DFT results

| compound | space group | theory | result |
|---|---|---|---|
| CuZnRh2Ti2 | C2/m | r²SCAN | average distance from Zn to its 12 nearest neighbors 2.744 Å; average distance from Cu to its 12 nearest neighbors 2.734 Å |
| Pd5IrZn2 | Cmmm | r²SCAN | average distance from Zn to its 12 nearest neighbors 2.736 Å |